DFT results

- α-cristobalite SiO2(101) with 4.9 single silanols per nm², gain peak (mostly the O-H stretch of hydrogen-bonded OH bonded to Si) in the infrared difference spectrum (after less before, reacting groups only, field normal to the surface, 20 cm-1 line width) of the step O-SiMe3* + MgCp2 → O-Mg(C5H5)* + Si(C5H5)Me3 (earlier: SiMe3(NMe2) binds at O-H and loses NMe2 as HNMe2), 1.6 nm² cell: r2SCAN+rVV10 (remark: not checked against measurements; the product may have lower forms) infrared intensity gained (per cell, as that of one line of the same height) 3.6 km/mol